DFT results

hafnium platinum selenide (HfPtSe4) (space group P2/m), -0.5% biaxial strain in the (100) plane
functional: DFT (LDA)
remark: doubtful: the gap is so narrow that the bands may be crossed or inverted
theoretical lowest direct bandgap: 0.451 eV

Fe3SSe2 (space group Cmcm), on the lattice of Cu3SSe2
functional: DFT-HSE06
theoretical VBM–CBM gap: 0.0 eV

Ta-Ru compound TaRu (space group P4/mmm)
functional: PW91
near-Fermi-level density of states (DOS, window half-width ≈ 0.2 eV): 1.023 states/eV per atom
⟨vF⟩: 4.790 10⁵ m/s

magnesium zinc oxide (Mg2ZnO3) (space group I4/mmm), +3% shear strain between [001] and [110]
functional: DFT-PBEsol
avg. NN distance rNN: 2.105 Å
smallest first-neighbour distance of zinc: 2.119 Å
maximum distance from Zn to its first-shell neighbors: 2.132 Å

yttrium nickel carbide (YNiC2) (space group Amm2), -3% biaxial strain in the (001) plane
functional: DFT-r2SCAN
mean atomic volume: 12 A^3/atom

indium aluminum gallium oxide (InAl2GaO6) (space group R3), +1% biaxial strain in the (0001) plane
functional: DFT-PBE
remark: doubtful
orientationally averaged effective hole mass (harmonic average): 1.797 m0

VSeTe, two-dimensional structure, on the lattice of MoSeTe
functional: DFT-PBE
avg. NN distance rNN: 2.567 Å
thickness t measured between outermost atomic centres: 3.567 Å
mean distance between the vanadium site and the 6 closest atoms: 2.605 Å

hafnium molybdenum nitride (HfMo2N3) (space group P-6m2)
functional: DFT-r2SCAN
remark: doubtful: it includes the strain energy of another functional's geometry
E_f: -0.8 eV per atom

hafnium zirconium titanium oxide (HfZr2TiO8) (space group Amm2)
functional: CHGNet 0.3.0 (machine-learned potential)
mean atomic volume: 11 A^3/atom

CdZnO2 (space group R3m), +3% biaxial strain in the (10-10) plane
functional: DFT (LDA)
mean atomic volume: 14 A^3/atom

LiLaP2O7 (space group I-4m2)
functional: DFT-PBE
remark: doubtful
near-Fermi-level density of states (DOS, window half-width ≈ 0.4 eV): 0.042 states/eV per atom

zinc blende CdSe, +1.5% uniaxial strain along [001]
functional: bond-order (force field)
lowest ω_opt(Γ) (< 0 if imaginary): 224.9 cm^-1

Ni-Ag compound NiAg3 (space group Pm-3m), on the lattice of PtAg3
functional: PET-OMat-S (machine-learned potential)
bulk modulus B: 74 GPa

In3B2AlSb6 (space group C222)
functional: SevenNet-0 (machine-learned potential)
remark: doubtful: it relaxed to a cell whose proportions differ from the given one's by over 8%
mean atomic volume: 28 A^3/atom

WCrCN (space group I-4m2)
functional: SevenNet-0 (machine-learned potential)
mean atomic volume: 10 A^3/atom

AgSbSeTe (space group P3m1), -1% biaxial strain in the (0001) plane
functional: MACE-MPA-0 (machine-learned potential)
mean atomic volume: 27 A^3/atom